| Formula | Symmetry | Case | Method | Remark | Result |
|---|---|---|---|---|---|
| corundum (alumina) | - | rhodium replacing aluminum (RhAl), charge +1, spin 1/2, about C1 symmetry, nucleus: O with 3 Al at 1.89 to 2.05 Å and 1 Rh at 1.97 Å, 1.97 Å from the atom with the most spin | DD-PBE0 on HSE06 geometries | - | ¹⁷O hyperfine coupling (A$_{xx}$ + A$_{yy}$ + A$_{zz}$)/3 -2.67 MHz; A$_{dip}$(¹⁷O) (A∥ = A$_{iso}$ + 2A_dip) -6.01 MHz; eQV_zz/h at the ¹⁷O nucleus -4.32 MHz; Voronoi spin population of the atom 0.025 electrons |
| m-zirconia | - | carbon–gallium complex (CO–GaZr), charge +2, spin 1/2, on the O site with 3 Zr at a mean 2.09 Å, about C1 symmetry, nucleus: O with 1 Ga at 1.93 Å and 3 Zr at 2.14 to 2.29 Å, 3.07 Å from the atom with the most spin | PBEsol on HSE06 geometries | - | ¹⁷O hyperfine coupling (A$_{xx}$ + A$_{yy}$ + A$_{zz}$)/3 -11.0 MHz; A$_{dip}$(¹⁷O) (A∥ = A$_{iso}$ + 2A_dip) -2.48 MHz; eQV_zz/h at the ¹⁷O nucleus -2.55 MHz; Voronoi spin population of the atom 0.016 electrons |
| monoclinic HfO2 | P21/c | N on O's site next to Nb on Hf's site, charge +1, spin 1/2, on the O site with 3 Hf at a mean 2.08 Å, about C1 symmetry, nucleus: O with 3 Hf at 2.04 to 2.13 Å, 2.79 Å from the atom with the most spin | r²SCAN on HSE06 geometries | this charge is never the stable one; in a test radical the isotropic part was over 25% off the all-electron value | ¹⁷O hyperfine coupling (A$_{xx}$ + A$_{yy}$ + A$_{zz}$)/3 -7.87 MHz; A$_{dip}$(¹⁷O) (A∥ = A$_{iso}$ + 2A_dip) -4.86 MHz |
| HfZrO4 | Pc | C on O's site next to Sc on Hf's site, polar orthorhombic phase, Hf and Zr in alternate (001) planes, charge +2, spin 1/2, on the O site with 1 Hf and 2 Zr at a mean 2.11 Å, about C1 symmetry, nucleus: O with 1 C at 1.41 Å, 2 Zr at 2.19 to 2.35 Å and 1 Hf at 2.25 Å, 1.41 Å from the atom with the most spin | DD-PBE0 on HSE06 geometries | - | ¹⁷O hyperfine coupling (A$_{xx}$ + A$_{yy}$ + A$_{zz}$)/3 -6.55 MHz; A$_{dip}$(¹⁷O) (A∥ = A$_{iso}$ + 2A_dip) -11.1 MHz; eQV_zz/h at the ¹⁷O nucleus -6.43 MHz; Voronoi spin population of the atom 0.065 electrons |